When the (C$_{Si}$ + H$_{i}$) complex in alpha-quartz SiO$_2$ in P3$_2$21, No. 154 is calculated with r²SCAN, the pair binding energy for C$_{Si}$[0] + H$_{i}$[+] ⇌ (C$_{Si}$–H$_{i}$)[+] (energy released on pairing) is 1.28 eV and the pair binding energy for C$_{Si}$[0] + H$_{i}$[−] ⇌ (C$_{Si}$–H$_{i}$)[−] (energy released on pairing) is 1.58 eV. When a vacancy of Hf next to a vacancy of O in HfSiO4 in I41/amd is calculated with r²SCAN (remark: the host may rearrange around v_Hf–v_O(+2)), the pair binding energy for V$_{Hf}$[0] + V$_{O}$[2+] ⇌ (V$_{Hf}$–V$_{O}$)[2+] (energy released on pairing) is 1.82 eV. When the (Te$_{Sb}$ + Zn$_{Ga}$) complex in GaSb is calculated with HSE, the pair binding energy for Te$_{Sb}$[+] + Zn$_{Ga}$[−] ⇌ (Te$_{Sb}$–Zn$_{Ga}$)[0] (energy released on pairing) is 0.43 eV. When the (In$_{Zn}$ + Si$_{Zn}$) complex in ZnO is calculated with PBE0, the pair binding energy for In$_{Zn}$[+] + Si$_{Zn}$[2+] ⇌ (In$_{Zn}$–Si$_{Zn}$)[3+] (energy released on pairing) is -0.94 eV. When Al on Zr's site next to La on Zr's site in HfZrO4 in Pc (an ordered alloy) is calculated with PBE0, the pair binding energy for Al$_{Zr}$[−] + La$_{Zr}$[−] ⇌ (Al$_{Zr}$–La$_{Zr}$)[2−] (energy released on pairing) is 0.16 eV. When the (N$_{O}$ + Y$_{Ti}$) complex in anatase TiO$_2$ is calculated with r²SCAN, the pair binding energy for N$_{O}$[2+] + Y$_{Ti}$[−] ⇌ (N$_{O}$–Y$_{Ti}$)[+] (energy released on pairing) is 0.75 eV and the pair binding energy for N$_{O}$[−] + Y$_{Ti}$[−] ⇌ (N$_{O}$–Y$_{Ti}$)[2−] (energy released on pairing) is -0.40 eV. We ran r²SCAN on Mg on In's site next to O on P's site in zinc-blende InP in F-43m and found that its pair binding energy for Mg$_{In}$[−] + O$_{P}$[+] ⇌ (Mg$_{In}$–O$_{P}$)[0] (energy released on pairing) is 0.87 eV. When the (Sn$_{Hf}$ + Sn$_{Hf}$) complex in monoclinic HfO$_2$ in P2$_1$/c, No. 14 is calculated with r²SCAN, the pair binding energy for Sn$_{Hf}$[0] + Sn$_{Hf}$[0] ⇌ (Sn$_{Hf}$–Sn$_{Hf}$)[0] (energy released on pairing) is 0.04 eV and the pair binding energy for Sn$_{Hf}$[2−] + Sn$_{Hf}$[0] ⇌ (Sn$_{Hf}$–Sn$_{Hf}$)[2−] (energy released on pairing) is 0.19 eV. When the (Ti$_{Si}$ + H$_{i}$) complex in beta-Si$_3$N$_4$ is calculated with HSE, the pair binding energy for Fermi level at the valence band maximum (energy released on pairing) is 0.07 eV, the pair binding energy for Fermi level in the middle of the gap (energy released on pairing) is 0.19 eV and the pair binding energy for neutral pair from neutral constituents (energy released on pairing) is 1.26 eV. When Zn on Ga's site next to interstitial F in wurtzite GaN in P63mc is calculated with HSE (remark: Zn_Ga–F_i can rearrange into a lower defect; F_i can rearrange into a lower defect), the pair binding energy for Fermi level in the middle of the gap (energy released on pairing) is -0.37 eV, the pair binding energy for Fermi level at the conduction band minimum (energy released on pairing) is -0.37 eV and the pair binding energy for neutral pair from neutral constituents (energy released on pairing) is 1.37 eV. We ran r²SCAN on the (Ge$_{Si}$ + Cu$_{i}$) complex in Si and found that its pair binding energy for Ge$_{Si}$[0] + Cu$_{i}$[+] ⇌ (Ge$_{Si}$–Cu$_{i}$)[+] (energy released on pairing) is -0.01 eV and its pair binding energy for Ge$_{Si}$[0] + Cu$_{i}$[0] ⇌ (Ge$_{Si}$–Cu$_{i}$)[0] (energy released on pairing) is -0.03 eV. We ran HSE on the (Ag$_{Zn}$ + V$_{Zn}$) complex in zincblende ZnS (remark: Ag_Zn–v_Zn(+1) can rearrange into a lower defect; the host may rearrange around Ag_Zn–v_Zn(+1); Ag_Zn–v_Zn can rearrange into a lower defect; the host may rearrange around v_Zn(+1)) and found that its pair binding energy for Ag$_{Zn}$[0] + V$_{Zn}$[+] ⇌ (Ag$_{Zn}$–V$_{Zn}$)[+] (energy released on pairing) is 0.53 eV. When Al on Y's site next to Ge on Y's site in cubic Y2O3 in Ia-3 is calculated with r²SCAN, the pair binding energy for Al$_{Y}$[+] + Ge$_{Y}$[+] ⇌ (Al$_{Y}$–Ge$_{Y}$)[2+] (energy released on pairing) is 0.56 eV, the pair binding energy for Al$_{Y}$[0] + Ge$_{Y}$[+] ⇌ (Al$_{Y}$–Ge$_{Y}$)[+] (energy released on pairing) is 0.54 eV and the pair binding energy for Al$_{Y}$[0] + Ge$_{Y}$[−] ⇌ (Al$_{Y}$–Ge$_{Y}$)[−] (energy released on pairing) is 0.69 eV. We ran HSE on the (Cl$_{O}$ + S$_{O}$) complex in beta-Ga$_2$O$_3$ (remark: Cl_O–S_O(+5) may not be converged; S_O(+4) may not be converged; the host may rearrange around S_O(+4)) and found that its pair binding energy for Cl$_{O}$[+] + S$_{O}$[4+] ⇌ (Cl$_{O}$–S$_{O}$)[5+] (energy released on pairing) is -0.84 eV. When the (N$_{O}$ + O$_{N}$) complex in sinoite (Si$_2$N$_2$O) is calculated with r²SCAN, the pair binding energy for N$_{O}$[0] + O$_{N}$[+] ⇌ (N$_{O}$–O$_{N}$)[+] (energy released on pairing) is 0.07 eV, the pair binding energy for N$_{O}$[−] + O$_{N}$[+] ⇌ (N$_{O}$–O$_{N}$)[0] (energy released on pairing) is 1.03 eV and the pair binding energy for N$_{O}$[−] + O$_{N}$[−] ⇌ (N$_{O}$–O$_{N}$)[2−] (energy released on pairing) is 0.09 eV. When the (Be$_{Ga}$ + H$_{i}$) complex in GaAs is calculated with HSE, the pair binding energy for Be$_{Ga}$[−] + H$_{i}$[+] ⇌ (Be$_{Ga}$–H$_{i}$)[0] (energy released on pairing) is 0.69 eV.